DFT results

An O atom (bonded to 1 In, 1 Ga and 1 Zn; 3.05 Å from the defect) at an O vacancy (charge 0; the missing O was bonded to 1 In, 2 Ga and 1 Zn; nearest metals Zn at 1.5 Å, Ga at 1.7 Å, Ga at 2.3 Å, In at 2.4 Å and Ga at 3.7 Å) in amorphous InGaZnO4 of low density (5.53 g/cm³) was studied in HSE06 on r²SCAN geometries (remark: such values missed their lab check; a learned potential made the glass), where its NQCC C_Q for ¹⁷O equals 4.36 MHz.

Within RPBE, Ag self-diffusion along the Σ17 (410)[001] symmetric tilt grain boundary in fcc Ag (remark: the same calculation in r2SCAN missed its lab check) is found to have an Em(V_Ag) along [001] of 0.19 eV, an Em(V_Ag) along [1-40] of 0.35 eV and a migration energy of the Ag self-interstitial atom (SIA) in the [001] direction of 0.05 eV.

Within harmonic transition-state theory on RPBE//rev-vdW-DF2, the reaction Mo(CH3)Cl* → Mo(CH3)* + Cl* on Mo(321) is found to have a log10 of the forward rate constant in s⁻¹ at 200 °C of 12.6, a log10 of the forward rate constant in s⁻¹ at 300 °C of 12.6, a log10 of the forward rate constant in s⁻¹ at 400 °C of 12.7 and a 300 °C reverse rate constant per site at unit coverages, log10(k/s⁻¹) of 8.8.

The reaction N-H* + Ru(tmm)(CO)3 → N-Ru(CO)3(tmm·H)* (Ru(tmm)(CO)3 = tricarbonyl(trimethylenemethane)ruthenium) at a full inhibitor layer of dichlorodimethylsilane (bound by SiMe2Cl2 + H* → SiC2H6Cl* + HCl; 2.6 per nm²) on amorphous Si3N4 surface with 4.3 NH2 nm⁻² and 4.3 NH nm⁻² (A = 1.16 nm², P = 10 Pa) was studied in transition-state theory on HSE06-D3(BJ)//r²SCAN+rVV10 (remark: not checked against measurements; from a constrained structure, not a true saddle; its edge-sharing tetrahedra may be unusually reactive; one patch of a glass that a learned potential made; the slab has a lower form; with estimated vibrations), where its kB T² d ln k/dT for the reaction from the adsorbed state at 250 °C equals 2.70 eV, its log10(k/s⁻¹) from the adsorbed state at 250 °C equals -12.8, its log10 of the rate constant of the reverse reaction in s⁻¹ at 250 °C equals 12.4 and its base-10 logarithm of the per-site forward rate in s⁻¹ at 250 °C, assuming no reverse reaction equals -21.7.

Within r²SCAN-D4//ωB97X-D3(BJ), the gas-phase ion-pair formation e⁻ + GeMe2(CF3) → GeMe(CF3)⁻ + CH3⁺ + e⁻ (remark: not checked against measurements) is found to have a reaction threshold energy from thermochemistry at 0 K of 10.67 eV.

N on O's site in amorphous In-Ga-Zn oxide (In:Ga:Zn = 2:2:1) (at an O site originally bonded to Ga at 1.89 Å, In at 2.08 Å, In at 2.09 Å, Fermi level at the conduction band minimum, against ½N2 and ½O2) was studied in HSE06 (relaxed in HSE06) (remark: a learned potential made the glass; not checked against measurements, and a related check on crystals missed; one site in one model), where its energy required to form the defect in charge state +1 equals 4.59 eV, its energy required to form the defect in charge state 0 equals 4.54 eV and its energy required to form the defect in charge state -1 equals 3.34 eV.

C in place of one Si atom 3.4 Å below the Si/Ti-terminated TiSi(210) surface (axes b < c < a) was studied in rev-vdW-DF2 (remark: this method missed its lab check on pure metals), where its formation energy of substitutional C at the Si site with respect to CH4(g) − 2 H2(g) and Si(s) equals 2.60 eV and its segregation energy ΔE_seg referenced to a like site 5.0 Å beneath the surface (negative values favour this site) equals -0.22 eV.

the gas-phase reaction Cd(OH)2 → Cd(OH) + OH was studied in ωB97M(2)//PBE0-D3(BJ) (remark: not checked against measurements), where its DH_298 (bond dissociation enthalpy) equals 344.0 kJ mol⁻¹.